DFT results

Task: estimate the r2SCAN on HSE06 geometries result for a defect pair of gold at a substitutional site and an interstitial carbon atom in diamond cubic Si (charge 0, spin 3/2, about Cs symmetry, nucleus: Si with 4 Si at 2.32 to 2.36 Å, 3.31 Å from the atom with the most spin, mean of 2 alike) (remark: a state with opposed spins is lower; the ground state is unsure; the isotropic part lacks core polarization).
Answer: isotropic hyperfine interaction with the ²⁹Si nucleus -23.1 MHz and anisotropic ²⁹Si hyperfine constant b (A∥ = a + 2b) -2.03 MHz

Q: What does PBEsol on HSE06 geometries give for P on Si's site next to a vacancy of Si in 4H-SiC (P63mc) (4H polytype, charge -1, spin 1, on the hexagonal site of Si and the quasi-cubic site of Si, about Cs symmetry, nucleus: Si with 4 C at 1.82 to 1.90 Å, 1.82 Å from the atom with the most spin, mean of 2 alike) (remark: the isotropic part lacks core polarization)?
A: The isotropic hyperfine interaction with the ²⁹Si nucleus is 10.7 MHz and the anisotropic ²⁹Si hyperfine constant b (A∥ = a + 2b) is 0.05 MHz.